When the (010) facet of intermetallic AuCuIn8 in C222 (slab thickness = 12.2 Å) is calculated with AM05 (remark: doubtful), the DOS near EF (about ±0.2 eV) is 0.511 states/eV per atom.
When the (001) facet of C49-TiSi2 (slab thickness = 3.6 Å) is calculated with DFT (PBEsol), the DOS near EF (about ±0.2 eV) is 0.670 states/eV per atom.
We ran rev-vdW-DF2 on a sheet of CrNbSe4 in Pmn21 (2 layers) and found that its DOS near EF (about ±0.2 eV) is 0.434 states/eV per atom, its spin polarisation of the electronic states near the Fermi level is 9.39 % and its largest local magnetic moment (spin contribution) is 2.470 μ_B.
We ran r2SCAN+rVV10 on the (110) facet of tantalum molybdenum nitride Ta3Mo3N4 in P4mm (slab thickness = 6.4 Å) and found that its DOS near EF (about ±0.2 eV) is 0.545 states/eV per atom.